compound, system, method, remark, "relative energy of the Sn interstitial or interstitialcy, referenced to the most stable Sn state there [eV]"
Sn diffusion along the coincidence interface of Cu(111) with Al-terminated α-Al2O3(0001), "matched at 13:4 surface cells, rotated by 13.9°, Al2O3 strained by -4.2% and -4.2%", r2SCAN, "this method missed its lab check; an idealized interface; metastable, as the host can rebuild around the defect; the cell's two interfaces act on each other across the thin layer", 0.97